Computed values

Ni2CuSn(100) in No. 40, slab thickness = 4.2 Å by PET-OMat-S (machine-learned potential) => surface energy 1.16 J/m2
wurtzite ZnSe in P63mc, (10-10) surface, 3.5 Å film by DFT (PBEsol) => ionisation energy 5.82 eV; vs measured: ZnSe (phase not stated): ionisation energy 6.82 eV (photothreshold)
La3NbO7 in Cmcm by DFT (PBE) (remark: doubtful: it includes the strain energy of another functional's geometry) => E_f -3.34 eV atom⁻¹
AgCdSb3 in I4mm, sheet, 1 layer by DFT (PBE) => density of states N(E) averaged over approximately EF ± 0.2 eV 0.438 states/eV per atom